Computed values

the aqueous cleavage of the Ge-Ge bond of Ge(GeH3)(OH)2-GeH3 (a cluster model of germanium) by HF2⁻, no further explicit waters, etchant at 1 mol/L, associative path; LC-ωPBE-D3(BJ)/SMD//B3LYP-D4 (remark: this method missed its lab check; with so few waters the barrier may be far off; ωB97M-V's barriers for Ge and SiGe are far above those from measured etch rates); ΔG‡(25 °C, largest rise from reactants or any earlier minimum): 120.6 kJ/mol; log10 k (Eyring, per bond, k in s⁻¹, 25 °C, 1 M etchant): -8.3
aqueous Ge–Ge bond scission in the Ge model cluster Ge(OH)2F–GeH3 by HF, extra explicit waters: 3, etchant: 1 M, mechanism: associative, path: alternative to the lowest found; ωB97M-V/C-PCM//B3LYP-D4 (remark: this method missed its lab check; the vibrations don't confirm a saddle; ωB97M-V's barriers for Ge and SiGe are far above those from measured etch rates); ΔG‡(25 °C, largest rise from reactants or any earlier minimum): 182.5 kJ/mol
wet-etch step in which aqueous NH2O⁻ breaks the Si-H bond of the silicon model cluster Si(SiH3)F2-H, 3 added explicit waters, c(etchant) = 1 mol/L, along the associative path; ωB97M-V/SMD//B3LYP-D4 (remark: this method missed its lab check); Δ‡G at 25 °C (greatest increase from the reactants or any preceding local minimum, counting those off the path): 59.5 kJ/mol; log10 k (Eyring, per bond, k in s⁻¹, 25 °C, 1 M etchant): 2.4
cleavage of the B–O bond in the borosilicate glass model cluster B(OH)2-OSi(OH)3 by aqueous HF, +1 explicit H₂O, etchant 1 mol/L, alternative associative pathway (not the lowest-barrier one found); r2SCAN-D4/SMD//B3LYP-D4 (remark: this method missed its lab check); ΔG‡(25 °C, largest rise from reactants or any earlier minimum): 63.1 kJ/mol
the aqueous cleavage of the Si-N bond of Si(OPO(OH)2)(OH)2-NHSiH3 (a cluster model of nitride in phosphoric acid) by two HF, 3 further explicit waters, etchant at 1 mol/L, its parts already together, associative path; r2SCAN-D4/SMD//B3LYP-D4 (remark: this method missed its lab check; ωB97M-V's Si-N barriers are far below those from measured etch rates); ΔG‡(25 °C, largest rise from reactants or any earlier minimum): 35.4 kJ/mol; log10 of the pseudo-first-order Eyring rate constant per bond in s⁻¹ at 25 °C and 1 mol/L preassociated etchant: 6.6
Si–N bond-breaking reaction between HF and Si(NHSiH3)2(NH2)-NH2 (silicon nitride in the cluster approximation) under aqueous conditions, extra explicit waters: 3, etchant: 1 M, mechanism: associative, path: alternative to the lowest found; LC-ωPBE-D3(BJ)/SMD//B3LYP-D4 (remark: this method missed its lab check; ωB97M-V's Si-N barriers are far below those from measured etch rates); ΔG‡(25 °C, largest rise from reactants or any earlier minimum): 26.4 kJ/mol
aqueous cleavage of the Si-N bond of the silicon oxynitride cluster model Si(OSiH3)(NH2)2-NHSiH3 by F⁻ with NH4⁺, associative reaction path, 1 M etchant as a preformed complex, 3 added explicit waters; r2SCAN-D4/SMD//B3LYP-D4 (remark: this method missed its lab check; probably overstates the barrier, as another protonated group would leave first; ωB97M-V's Si-N barriers are far below those from measured etch rates); Δ‡G at 25 °C (greatest increase from the reactants or any preceding local minimum, counting those off the path): 47.6 kJ/mol; log10 of the pseudo-first-order Eyring rate constant per bond in s⁻¹ at 25 °C and 1 mol/L preassociated etchant: 4.5
Si–N bond-breaking reaction between NH3 and Si(NHSiH3)3-NH2 (silicon nitride in the cluster approximation) under aqueous conditions, 3 added explicit waters, c(etchant) = 1 mol/L, along the associative path; r2SCAN-D4/SMD//B3LYP-D4 (remark: this method missed its lab check; ωB97M-V's Si-N barriers are far below those from measured etch rates); ΔG‡(25 °C, largest rise from reactants or any earlier minimum): 66.9 kJ/mol; log10 k (Eyring, per bond, k in s⁻¹, 25 °C, 1 M etchant): 1.1
aqueous oxidation of the Si-B bond of SiH2(OH)-BH3⁻ (a cluster model of boron-doped silicon) by H2O2 with HF, 3 extra waters included explicitly, relative to the preassociated etchant at 1 M, single-step oxidation path; ωB97M-V/SMD//B3LYP-D4 (remark: this method missed its lab check; another of the molecules may react from a side branch more easily; B3LYP-D4 and ωB97M-V disagree, so the saddle may be misplaced; probably too high, as this functional overestimates saddles with a long O-O bond); ΔG‡(25 °C, largest rise from reactants or any earlier minimum): 133.8 kJ/mol; log10 of the pseudo-first-order Eyring rate constant per bond in s⁻¹ at 25 °C and 1 mol/L preassociated etchant: -10.6
acid hydrolysis of the Si-C bond of SiF3-C6H5 by H3O⁺ in water (cluster model of an as-deposited or plasma-treated low-k film), extra explicit waters: 3, etchant: 1 M, mechanism: associative, path: alternative to the lowest found; PBE0-D3(BJ)/SMD//B3LYP-D4 (remark: this method missed its lab check; probably too high, as the hydronium must stay beside the bond); ΔG‡(25 °C, largest rise from reactants or any earlier minimum): 146.7 kJ/mol
H3PO4-assisted hydrolysis of the Si–O bond in Si(CH3)2(OH)-OH (a low-k organosilicate cluster model) in aqueous solution, 3 more waters included explicitly, 1 mol dm⁻³ etchant, proceeds directly with no adduct; PBE0-D3(BJ)/SMD//B3LYP-D4 (remark: this method missed its lab check); ΔG‡(25 °C, largest rise from reactants or any earlier minimum): 87.2 kJ/mol; log10 k (Eyring, per bond, k in s⁻¹, 25 °C, 1 M etchant): -2.5
the aqueous cleavage of the In-N bond of [In(OH)3-NH2]⁻ (a cluster model of InN in an alkali) by H3PO4, 3 further explicit waters, etchant at 1 mol/L, a path on which the metal first binds the new group; ωB97M-V/C-PCM//B3LYP-D4 (remark: this method missed its lab check; the metal has fewer neighbors than in many solids, so may react far more easily than its film; the metal may hold too few waters; ωB97M-V's barriers on metals are below measured ones); Δ‡G at 25 °C (greatest increase from the reactants or any preceding local minimum, counting those off the path): 49.3 kJ/mol
aqueous Si–Si hydrolysis of the silicon model cluster Si(SiH3)F2–SiH3, alt. to lowest path found, associative mechanism, pure H₂O, 6 additional explicit H₂O; PBE0-D3(BJ)/SMD//B3LYP-D4 (remark: this method missed its lab check); ΔG‡(25 °C, largest rise from reactants or any earlier minimum): 69.2 kJ/mol
aqueous oxidation of the Si-H bond of an edge Si(OH)-H group on an H-capped ten-atom silicon cage modelling the Si(100) face, by H2O2 with HCl, +3 explicit H2O, [etchant] = 1 mol/L, preassociated, alternative to the lowest path, single-step oxidation; LC-ωPBE-D3(BJ)/SMD//B3LYP-D4 (remark: this method missed its lab check); ΔG‡(25 °C, largest rise from reactants or any earlier minimum): 134.8 kJ/mol
Si–O scission in SiF3–OAl(OH)3⁻ by HF2⁻ in aqueous solution (cluster model for Al-bearing silicate), extra explicit waters: 3, etchant: 1 M, mechanism: associative, path: alternative to the lowest found; PBE0-D3(BJ)/SMD//B3LYP-D4 (remark: this method missed its lab check; continuum solvation is poor at so high a charge; the metal has fewer neighbors than in many solids, so may react far more easily than its film; the metal may hold too few waters; forms with a further bridge, which can be much lower, were left out); ΔG‡(25 °C, largest rise from reactants or any earlier minimum): 44.1 kJ/mol
the aqueous oxidation of the Si-C bond of SiF3-CH2SiH3 (a cluster model of SiC or SiCO) by H2SO5, 3 further explicit waters, etchant at 1 mol/L, its parts already together, multistep oxidation; ωB97M-V/C-PCM//B3LYP-D4 (remark: this method missed its lab check; B3LYP-D4 and ωB97M-V disagree, so the saddle may be misplaced; probably too high, as this functional overestimates saddles with a long O-O bond); ΔG‡(25 °C, largest rise from reactants or any earlier minimum): 167.6 kJ/mol; log10 of the pseudo-first-order Eyring rate constant per bond in s⁻¹ at 25 °C and 1 mol/L preassociated etchant: -16.6
the aqueous cleavage of the Sn-O bond of Sn(OH)2F-OSn(OH)3 (a cluster model of SnO2) by H2O2 (keeping its O-O bond), 3 further explicit waters, etchant at 1 mol/L, an alternative to the lowest path found, a path on which the metal first binds the new group; r2SCAN-D4/SMD//B3LYP-D4 (remark: this method missed its lab check; the metal has fewer neighbors than in many solids, so may react far more easily than its film; the metal may hold too few waters; ωB97M-V's barriers on metals are below measured ones; forms with a further bridge, which can be much lower, were left out); ΔG‡(25 °C, largest rise from reactants or any earlier minimum): 55.3 kJ/mol
the aqueous cleavage of the Si-Ge bond of SiH-Ge at a corner of a ten-atom cage cut from silicon and capped with H, as on a (111) face, with Si elsewhere (a cluster model of SiGe) by HF2⁻, 3 further explicit waters, etchant at 1 mol/L, associative path; LC-ωPBE-D3(BJ)/SMD//B3LYP-D4 (remark: this method missed its lab check; rough, as its top isn't a saddle; ωB97M-V's barriers for Ge and SiGe are far above those from measured etch rates); ΔG‡(25 °C, largest rise from reactants or any earlier minimum): 118.5 kJ/mol; log10 k (Eyring, per bond, k in s⁻¹, 25 °C, 1 M etchant): -8.0
Si–Ge bond cleavage in SiH2(OH)-GeH3 (a cluster model of SiGe) by aqueous F⁻ in the presence of NH4⁺, associative reaction path, 1 M etchant as a preformed complex, 3 added explicit waters; PBE0-D3(BJ)/SMD//B3LYP-D4 (remark: this method missed its lab check; ωB97M-V's barriers for Ge and SiGe are far above those from measured etch rates); ΔG‡(25 °C, largest rise from reactants or any earlier minimum): 42.6 kJ/mol; log10 of the pseudo-first-order Eyring rate constant per bond in s⁻¹ at 25 °C and 1 mol/L preassociated etchant: 5.3
HF-induced splitting of Si(OH)2F-GeH3 (SiGe model cluster) at its Si–Ge bond under aqueous conditions, 3 added explicit waters, c(etchant) = 1 mol/L, along the associative path; ωB97M-V/C-PCM//B3LYP-D4 (remark: this method missed its lab check; ωB97M-V's barriers for Ge and SiGe are far above those from measured etch rates); ΔG‡(25 °C, largest rise from reactants or any earlier minimum): 67.3 kJ/mol; log10 k (Eyring, per bond, k in s⁻¹, 25 °C, 1 M etchant): 1.0
the aqueous cleavage of the Al-P bond of AlCl2(H2O)-PH2 (a cluster model of AlP) by HCl, 3 further explicit waters, etchant at 1 mol/L, its parts already together, a path on which the metal first binds the new group; ωB97M-V/C-PCM//B3LYP-D4 (remark: this method missed its lab check; the metal has fewer neighbors than in many solids, so may react far more easily than its film; the metal may hold too few waters; ωB97M-V's barriers on metals are below measured ones); ΔG‡(25 °C, largest rise from reactants or any earlier minimum): 54.3 kJ/mol; log10 of the pseudo-first-order Eyring rate constant per bond in s⁻¹ at 25 °C and 1 mol/L preassociated etchant: 3.3
aqueous-phase Si-C bond scission by acidic hydrolysis (H3O⁺) in the SiF3-CH2Si(OH)3 cluster model of SiC or SiCO, 3 added explicit waters, c(etchant) = 1 mol/L, along the associative path; LC-ωPBE-D3(BJ)/SMD//B3LYP-D4 (remark: this method missed its lab check; probably too high, as the hydronium must stay beside the bond); ΔG‡(25 °C, largest rise from reactants or any earlier minimum): 183.7 kJ/mol; log10 k (Eyring, per bond, k in s⁻¹, 25 °C, 1 M etchant): -19.4
HF-induced Si–C bond scission in Si(OH)3–CH3 (low-k OSG cluster model) in water, extra explicit waters: 2, etchant: 1 M, mechanism: associative, path: alternative to the lowest found; ωB97M-V/SMD//B3LYP-D4 (remark: this method missed its lab check); ΔG‡(25 °C, largest rise from reactants or any earlier minimum): 174.0 kJ/mol
aqueous cleavage of the Si-O bond of Si(OH)-O at a corner of the cage Si4O6, whose other corners bear H (a cluster model of SiO2) by water (helped by H3PO4), 3 added explicit waters, c(etchant) = 1 mol/L, along the associative path; PBE0-D3(BJ)/SMD//B3LYP-D4 (remark: this method missed its lab check); ΔG‡(25 °C, largest rise from reactants or any earlier minimum): 57.7 kJ/mol; log10 k (Eyring, per bond, k in s⁻¹, 25 °C, 1 M etchant): 2.7
the aqueous cleavage of the Si-O bond of SiF3-OAl(OH)3⁻ (a cluster model of a silicate of Al) by water (helped by H3PO4), 3 further explicit waters, etchant at 1 mol/L, an alternative to the lowest path found, associative path; ωB97M-V/SMD//B3LYP-D4 (remark: this method missed its lab check; the metal has fewer neighbors than in many solids, so may react far more easily than its film; the metal may hold too few waters; forms with a further bridge, which can be much lower, were left out); ΔG‡(25 °C, largest rise from reactants or any earlier minimum): 45.9 kJ/mol
aqueous cleavage of the Si-O bond of Si(C(CH3)3)(CH3)2-OSiH3 (a cluster model of a silylated oxide or low-k film) by water (helped by H3PO4), 3 more waters included explicitly, 1 mol dm⁻³ etchant, proceeds directly with no adduct; LC-ωPBE-D3(BJ)/SMD//B3LYP-D4 (remark: this method missed its lab check); ΔG‡(25 °C, largest rise from reactants or any earlier minimum): 124.6 kJ/mol; log10 k (Eyring, per bond, k in s⁻¹, 25 °C, 1 M etchant): -9.0
In-P bond breaking by acid hydrolysis (H3O⁺, aqueous) in the In(OH)2(H2O)-PH2 cluster model of InP, 3 additional explicit water molecules, 1 M etchant, hydrolysis; r2SCAN-D4/SMD//B3LYP-D4 (remark: this method missed its lab check; the metal has fewer neighbors than in many solids, so may react far more easily than its film; the metal may hold too few waters; ωB97M-V's barriers on metals are below measured ones); ΔG‡(25 °C, largest rise from reactants or any earlier minimum): 74.7 kJ/mol; log10 k (Eyring, per bond, k in s⁻¹, 25 °C, 1 M etchant): -0.3
reaction of the HF2⁻ anion with Al(NH2)2(NH3)–NHAl(NH2)2(NH3) (model compound for AlN) that cleaves the Al–N linkage in water, 3 additional explicit water molecules, 1 M etchant, pathway in which the metal first binds the incoming group; LC-ωPBE-D3(BJ)/SMD//B3LYP-D4 (remark: this method missed its lab check; the metal has fewer neighbors than in many solids, so may react far more easily than its film; the metal may hold too few waters; ωB97M-V's barriers on metals are below measured ones; forms with a further bridge, which can be much lower, were left out); ΔG‡(25 °C, largest rise from reactants or any earlier minimum): 48.3 kJ/mol; log10 k (Eyring, per bond, k in s⁻¹, 25 °C, 1 M etchant): 4.3
aqueous cleavage of the Si-H bond of Si-H at a corner of a ten-atom cage cut from silicon and capped with H, as on a (111) face (a cluster model of silicon) by water (helped by H3PO4), 3 added explicit waters, c(etchant) = 1 mol/L, along the associative path; PBE0-D3(BJ)/SMD//B3LYP-D4 (remark: this method missed its lab check); ΔG‡(25 °C, largest rise from reactants or any earlier minimum): 142.1 kJ/mol; log10 k (Eyring, per bond, k in s⁻¹, 25 °C, 1 M etchant): -12.1
the aqueous cleavage of the Zn-S bond of Zn(OH)(H2O)2-SH (a cluster model of ZnS) by HCl, 3 further explicit waters, etchant at 1 mol/L, its parts already together, an alternative to the lowest path found, a path on which the metal first binds the new group; ωB97M-V/C-PCM//B3LYP-D4 (remark: this method missed its lab check; the metal has fewer neighbors than in many solids, so may react far more easily than its film; the metal may hold too few waters; ωB97M-V's barriers on metals are below measured ones); ΔG‡(25 °C, largest rise from reactants or any earlier minimum): 73.7 kJ/mol
the aqueous cleavage of the Ge-O bond of Ge(OH)3-OSiH3 (a cluster model of SiGe's oxide) by H3PO4, 4 further explicit waters, etchant at 1 mol/L, an alternative to the lowest path found, associative path; ωB97M-V/SMD//B3LYP-D4 (remark: this method missed its lab check); ΔG‡(25 °C, largest rise from reactants or any earlier minimum): 60.6 kJ/mol
Si-Ge oxidation reaction of Si(GeH3)(OH)F-GeH3 (a molecular model of SiGe) with aqueous peroxyacetic acid, with 3 extra water molecules treated explicitly, 1 mol L⁻¹ etchant, oxidation via a multistep mechanism; ωB97M-V/C-PCM//B3LYP-D4 (remark: this method missed its lab check; ωB97M-V's barriers for Ge and SiGe are far above those from measured etch rates); ΔG‡(25 °C, largest rise from reactants or any earlier minimum): 70.0 kJ/mol; log10 k (Eyring, per bond, k in s⁻¹, 25 °C, 1 M etchant): 0.5